DFT results

crystal; functional; log10 of the specific contact resistivity in Ω·cm²
Ga for Si in plane 5 (site 1, with 4 Si as neighbours) at a contact of amorphous Ti0.50Si0.50 on Si, sample 1; a tunnelling model on r²SCAN (VASP, relaxed); -9.33
Se for Si in plane 5 (site 1, with 1 Ge and 3 Si as neighbours) at a contact of amorphous Ti0.33(Si,Ge)0.67 on Si0.5Ge0.5, sample 4; a tunnelling model on r²SCAN (VASP, relaxed, k points: 6); -9.47
substitutional B on Si site 8 of plane 4, with 4 Si nearest neighbors, in wide sample 7 of an amorphous Ti0.50Si0.50 contact to Si; a tunnelling model on HSE06 + SOC; -9.07
aluminum dopant replacing silicon at site 3 of atomic plane 2 (coordinated by 4 Si) at the interface between silicon and amorphous Ti0.33Si0.67, sample 1; a tunnelling model on r²SCAN (VASP, unrelaxed); -9.23